DFT results

| crystal | case | theory | result |
|---|---|---|---|
| second transition state in the aqueous cleavage of the In-O bond of In(OH)2(H2O)-OSn(OH)3 (a cluster model of an oxide of In, Ga, Zn or Sn, such as IGZO or ITO) by HF with H3O⁺ | 3 further explicit waters, etchant at 1 mol/L, its parts already together, a path on which the metal first binds the new group; at this point: In-O breaks | B3LYP-D4/C-PCM | interatomic distance r(In-O) for the bond to the departing group 2.845 angstrom |
| first transition state for H2O2 with an intact O-O bond cleaving the In-O linkage of In(OH)2(H2O)-OIn(OH)2(H2O), an In2O3 cluster model, in aqueous solution | 3 further explicit waters, etchant at 1 mol/L, a path on which the metal first binds the new group; at this point: In-O forms and H transfer | B3LYP-D4/C-PCM | interatomic distance r(In-O) for the bond to the departing group 2.184 angstrom; absolute value of the imaginary frequency 594 cm^-1; In···O distance for the bond being formed 2.362 angstrom; attack angle relative to the bond to the leaving group 77 ° |